## amorphous In-Zn oxide (In:Zn = 5:1), O atom (bonded to 4 In; 3.01 Å from the defect) at an O vacancy holding two H (charge 0; as two H on metals; the missing O was bonded to 3 In; nearest metals In at 2.0 Å, In at 2.1 Å, In at 2.2 Å, In at 3.3 Å and Zn at 3.3 Å)
HSE06 on r2SCAN geometries results
remark: such values missed their lab check; a learned potential made the glass
quadrupole coupling C_Q of ¹⁷O: 1.92 MHz

## bare Co(0001), surface Co atom (bonded to 9 Co, and to C of the adsorbate; 0.1 Å above the adsorbate-free surface's top heavy atom; one of 3 alike) beside the adsorbed product of the step InMe3 → InMe2* + Me*, coverage 1.19 per nm²
r2SCAN+rVV10 results
remark: the product may have lower forms
shortest bond length Co-Co: 2.43 Å
longest bond length Co-Co: 2.49 Å
bond length Co-C (to the adsorbate): 2.16 Å

## a layer of atomic F on the Si-terminated PtSi(011) surface, axes b < a < c, 10.1 F atoms/nm²
rev-vdW-DF2 results
remark: this method missed its lab check on pure metals; the layer reconstructs the surface, and other reconstructions may be lower; metastable, as a structure with a displaced host atom lies lower
mean adsorption energy per F atom (F taken from gaseous HF minus ½ H2, negative if exothermic): -1.23 eV

## porous OSG (SiCOH) with CH3/Si = 2/3 (Si₂₇C₁₈O₄₅H₅₄ cell), reaction Si-CH3 + H2S → Si-SH + CH4 of one molecule with one Si-CH3 bond, at one 1.84 Å bond picked for a low transition state, with the attacked Si bonded to 3 O and 1 C, and the leaving C to 3 H and 1 Si at angles of 111°, 111° and 112° to the bond
r2SCAN+rVV10 results
remark: barely checked against measurements; the glass is a bond-switching model; probably about 0.2 eV too low, to judge by coupled cluster on molecules
transition-state energy (relative to the free gas and the empty glass): 2.05 eV
activation barrier (from the molecule's lowest state beside the bond): 2.38 eV

## NH₂ on Rh(211) at an initial Cp coverage of 1.7 nm⁻², 1.78 nm² cell
r2SCAN+rVV10//rev-vdW-DF2 results
remark: the same calculation in rev-vdW-DF2 missed its lab check on clean surfaces; the search may have missed a lower arrangement of the layer; the slab's lower magnetic state isn't used; the clean surface's cell may differ in width
change in adsorption energy from the clean surface (positive if weaker): 0.08 eV

## indium gallium oxide (amorphous, 3 In per 1 Ga), In atom (bonded to 6 O; 3.85 Å from the defect) at interstitial H (charge +1; as a hydroxyl; nearest metals In at 2.4 Å, In at 2.4 Å, In at 2.8 Å, In at 2.9 Å and In at 2.9 Å)
DFT (r2SCAN) results
remark: not checked against measurements; a learned potential made the glass; without the cell's charged background, about 0.2 eV higher per unit of positive charge; with the core hole its sign may differ
initial-state In 1s binding-energy shift (relative to its element's mean in the defect-free film): 0.05 eV
initial-state In 1s binding-energy shift (relative to the same atom without the defect): 0.11 eV

## 3C-SiC (F-43m), Ni on Si's site, 3C polytype, charge 0, spin 1, about Cs symmetry, nucleus: C with 3 Si at 1.86 to 1.87 Å and 1 Ni at 1.96 Å, 1.96 Å from the atom with the most spin, mean of 2 alike
hybrid DFT (HSE06) results
isotropic ¹³C hyperfine coupling a: 27.2 MHz
axial ¹³C hyperfine coupling b (A∥ = a + 2b): 10.2 MHz
net spin on the atom (in its Voronoi cell): 0.219 electrons
net s spin on the atom (in its PAW sphere): 0.011 electrons
net p spin on the atom (in its PAW sphere): 0.110 electrons

## wz-GaN:Zn,Hf with 8.33% Zn and 8.33% Hf as percentages of all cation sites, (0001) film at +2% biaxial strain, one quasi-random Ga40Zn4Hf4N48 cell, single domain
DFT (LDA) results
remark: not checked against measurements
piezoelectric constant e33: 1.58 C/m²
piezoelectric constant e31: -0.36 C/m²
piezoelectric constant e15: -0.20 C/m²
piezoelectric constant e31,f of a clamped film: -0.89 C/m²

## amorphous InGaZnO_x (In/Ga/Zn molar ratio 3/1/1), In atom (bonded to 5 O; to 6 O without the defect; 2.61 Å from the defect) at an O vacancy (charge 0; the missing O was bonded to 4 In; nearest metals In at 1.9 Å, In at 2.3 Å, In at 2.6 Å, In at 2.6 Å and In at 2.8 Å)
LAK on r2SCAN geometries results
remark: such values missed their lab check, which had only other elements; a learned potential made the glass; it may ionize in a larger cell
quadrupole coupling C_Q of ¹¹⁵In: 179 MHz

## Si₂₈B₆P₄O₇₅ model of BPSG with three B and two P for every 14 Si, reaction Si-O + CH3OH → Si-OCH3 + H-O of one molecule with one Si-O bond, at one 1.64 Å bond picked for a low product, with the attacked Si bonded to 4 O, and the leaving O to 1 P and 1 Si at an angle of 137° to the bond, with the molecule beside it, before it reacts
r2SCAN+rVV10 results
remark: the glass is a bond-switching model
distance from the attacked Si to the leaving O: 1.63 Å
distance from the attacked Si to the molecule's O: 5.04 Å
distance from the molecule's O to the transferred H: 0.97 Å
distance from the leaving O to the transferred H: 3.85 Å

## metathesis reaction MoH₂Cl₃ + SiH₄ → MoH₃Cl₂ + SiH₃Cl in the gas phase
ωB97M-V//ωB97X-D3(BJ) results
remark: not checked against measurements
reaction enthalpy at 298 K: 10.3 kJ/mol
Gibbs energy of reaction at 100 °C and 1 bar: 8.9 kJ/mol
Gibbs energy of reaction at 200 °C and 1 bar: 8.1 kJ/mol
Gibbs energy of reaction at 300 °C and 1 bar: 7.4 kJ/mol
Gibbs energy of reaction at 400 °C and 1 bar: 6.5 kJ/mol

## MgO(111) (hydroxylated, bridging OH: 13.1 nm⁻²), surface O atom (bonded to 3 Mg, and to B of the adsorbate; 0.3 Å above the adsorbate-free surface's top heavy atom) beside intact adsorbed BCl3, coverage 1.09 per nm²
HSE06 ΔSCF on r2SCAN+rVV10 geometries results
remark: its lab check passed, but had no case like this; a bond of the surface opens
core-level O 1s binding energy (from the vacuum level of the adsorbate-free surface, calibrated to one measured line): 533.46 eV
core-level O 1s binding-energy shift (relative to the substrate's own line): 1.37 eV

## amorphous InGaZnO₄ with 6.9 OH/nm², band of the bend of OH bonded to Ga and In (one mode per cell) at the reacting site before the step O-H* + ZnEt2 → O-ZnEt* + C2H6, 1.2 nm² cell
r2SCAN+rVV10 results
remark: not checked against measurements; one small patch, and a learned potential made the glass
infrared intensity (per cell, field normal to the surface): 7.8 km/mol

## aqueous cleavage of the Si-Si bond of Si(OH)3-SiH2CH3 (a cluster model of carbon-doped silicon) by HF, 3 further explicit waters, etchant at 1 mol/L, an alternative to the lowest path found, associative path
ωB97M-V/SMD//B3LYP-D4 results
remark: this method missed its lab check
Gibbs energy barrier at 25 °C (largest rise from the reactants or any minimum reached first): 117.4 kJ/mol

## the aqueous oxidation of the Si-C bond of Si(OH)F2-CH3 (a cluster model of a low-k organosilicate) by H2O2 with F⁻, 3 further explicit waters, etchant at 1 mol/L, its parts already together, multistep oxidation
ωB97M-V/C-PCM//B3LYP-D4 results
remark: this method missed its lab check
Gibbs energy of the reactant complex relative to the separated reactants (25 °C): 10.0 kJ/mol
Gibbs energy of the first transition state relative to the separated reactants (Si-O forms and H transfer, 25 °C): 32.1 kJ/mol
Gibbs energy of the intermediate relative to the separated reactants (adduct, 25 °C): 25.8 kJ/mol
Gibbs energy of the product complex relative to the separated reactants (25 °C): -341.0 kJ/mol

## hydroxylated m-ZrO₂(-111) slab with 4.5 bridge-bonded OH per nm² of surface, N atom (bonded to 2 C and Hf; one of 2 alike) of intact adsorbed Hf(NMe2)4, coverage 0.75 per nm²
HSE06 ΔSCF on r2SCAN+rVV10 geometries results
remark: not checked against measurements; a bond of the surface opens
core-level N 1s binding-energy shift (relative to N bonded to 2 C and Hf in gaseous Hf(NMe2)4): -0.80 eV